Computed values

compound  space group  theory  remark  maximum on-site magnetic moment [μ_B]  J_s [T]  energy of the lowest non-ferromagnetic order relative to the ferromagnetic state [meV per magnetic atom]  experiment
ordered Ba₀.₅Sr₀.₅MnO₃  Fm3̄m  r²SCAN  -  2.36  0.00  -41  -
CrCl₂  Immm  r2SCAN+U+rVV10  -  3.42  0.00  -7  CrCl2 (distorted rutile, Pnnm): ordered moment = 3.86 μB (for Cr)
Cs₂CrF₄  Cmce  r2SCAN+U  the magnetic order is undecided  3.09  0.33  0.0  -
MgFeO(AsO4)  C2/c  PBE+U  -  3.87  0.00  -104  -